{"compound": "the reaction CH2CH* → C2H2* + H* on Al-terminated γ-TiAl(110)", "method": "optB88-vdW//rev-vdW-DF2", "remark": "not checked against measurements", "reaction energy for separately adsorbed reactants and products [eV]": -0.61}
{"compound": "otherwise H-covered Si(001)-2×1", "system": "reaction BH3(g) → BH2* + H* (dissociative adsorption) at neighbouring atoms of two dimers in one row (bare Si and bare Si), 2.36 nm² cell", "method": "HSE06-D3(BJ)//r2SCAN+rVV10", "remark": "not checked against measurements", "reaction energy from separated reactants to product [eV]": -2.40}
{"compound": "amorphous SiBCN with 8 at.% H (Si28B24N54C8H10 model)", "system": "reaction B-N + HF → B-F + H-N of one molecule with one B-N bond, lowest value found among bonds of this type", "method": "rev-vdW-DF2 on r2SCAN+rVV10 geometries", "remark": "the same calculation in r2SCAN+rVV10 missed its lab check on reaction energies; the glass is a bond-switching model; this glass's gap and easiest reactions may be those of defects; the attacked bond doesn't fully break", "reaction energy ΔE referenced to the isolated molecule and the bare glass, negative if favorable [eV]": -2.54}
{"compound": "amorphous SiO2 surface bearing 4.1 OH groups per nm²", "system": "reaction [C2H2N3]* + Ru(EtCp)2 → EtCp* + [C2H2N3]Ru(EtCp) (Ru(EtCp)2 = bis(ethylcyclopentadienyl)ruthenium) at a full inhibitor layer of 1,2,4-triazole (bound by triazole + OH* → C2H2N3* + H2O; 3.4 per nm²), 1.45 nm² of surface per supercell", "method": "rev-vdW-DF2//r2SCAN+rVV10", "remark": "not checked against measurements; one patch of a glass that a learned potential made; the slab has a lower form", "ΔEr for non-interacting reactants going to non-interacting products [eV]": 2.24}
{"compound": "reaction MoCp(NH)* → Mo(Cp)* + NH* on Mo/N-terminated β-Mo2N(001)", "method": "optB88-vdW//rev-vdW-DF2", "remark": "this method puts whole depositions too far uphill", "reaction energy for separately adsorbed reactants and products [eV]": 0.53}
{"compound": "SiI2OC(CH3)(CHC(CH3)(O))* → SiIOC(CH3)(CHC(CH3)(O))* + I* on Co/Si-terminated CoSi(100)", "method": "r2SCAN+rVV10//rev-vdW-DF2", "remark": "not checked against measurements; an adsorbate has partly split; close to its periodic image, so may depend on the cell's size; the slab's lower magnetic state isn't used", "reaction energy for separately adsorbed reactants and products [eV]": -0.52}
{"compound": "clean Rh(111)", "system": "reaction InMe3 → InMe2* + Me* (dissociative adsorption), slab model with a 0.99 nm² lateral cell", "method": "rev-vdW-DF2//r2SCAN+rVV10", "remark": "not checked against measurements; its electronic state is in doubt; r2SCAN+rVV10's magnetism here may be an artefact", "reaction energy from separated reactants to product [eV]": -2.35}
{"compound": "cyclo[C(CCH)CCHCHCH]_ads → cyclo[C(CC)CCHCHCH]_ads + H_ads at the Al/Ir-terminated IrAl(110) surface", "method": "optB88-vdW//rev-vdW-DF2", "remark": "not checked against measurements", "reaction energy for separately adsorbed reactants and products [eV]": 0.39}